- CdHg2Te3 (space group Cc, no. 9), (010) face, slab thickness = 6.9 Å: HISS calculated band gap 1.86 eV
- ScHf5N5 (space group P-1, no. 2), substitutional As on the N site (site 1 of 3), 1/15 substitution: PBEsol density of states within about 0.4 eV of the Fermi level 0.320 states/eV per atom